- orthorhombic Sr₂GeO₄ (space group Pna2₁), oxygen monovacancy (V_O), Wyckoff site 4a, (x, y, z) = (0.25, 0.51, 0.36), atomic chemical potentials minimizing the defect formation energy: r2SCAN with HSE06 band edges (remark: further charges may be stable) formation energy ΔE_f with the Fermi level at the center of the bandgap 0.21 eV
- tetragonal Sr₃GeO₅ (space group P4/ncc), substitutional lithium impurity at the strontium site (Li_Sr), 8f position, fractional coordinates 0.06, 0.94, 0.25, synthesis conditions most favouring the defect: r2SCAN with HSE06 band edges (remark: further charges may be stable) formation energy ΔE_f with the Fermi level at the center of the bandgap 0.40 eV
- monoclinic BaB₂Se₄ (space group Cc), substitutional silicon impurity at the boron site (Si_B), Wyckoff site 4a, (x, y, z) = (0.08, 0.48, 0.91), atomic chemical potentials minimizing the defect formation energy: r2SCAN+rVV10 with HSE06 band edges formation energy ΔE_f with the Fermi level at the center of the bandgap 1.63 eV
- In2TeSe4 (space group I4/m), N on Se's site, in the growth that favours it most: r2SCAN+rVV10 with HSE06 band edges formation energy ΔE_f with the Fermi level at the center of the bandgap 3.34 eV
- B3 BeSe, beryllium monovacancy (V_Be), at the chemical potential limit most favorable to the defect: r2SCAN with HSE06 band edges (remark: further charges may be stable) formation energy ΔE_f with the Fermi level at the center of the bandgap 0.84 eV
- ScAl3N4 (space group Cm), Zr on Sc's site, in the growth that favours it most: r2SCAN with HSE06 band edges (remark: further charges may be stable) formation energy ΔE_f with the Fermi level at the center of the bandgap 0.17 eV
- monoclinic BaPtCl₆ (space group C2/c), hydrogen at an interstitial site (Hᵢ), at the chemical potential limit most favorable to the defect: r2SCAN+rVV10 with HSE06 band edges formation energy ΔE_f with the Fermi level at the center of the bandgap 0.57 eV
- tetragonal SrS₃ (space group P4̄2₁m), substitutional oxygen impurity at the sulfur site (O_S), Wyckoff 4e, fractional coordinates (0.18, 0.68, 0.47), defect formation energy minimized over allowed chemical potentials: r2SCAN with HSE06 band edges (remark: further charges may be stable) formation energy ΔE_f with the Fermi level at the center of the bandgap 1.33 eV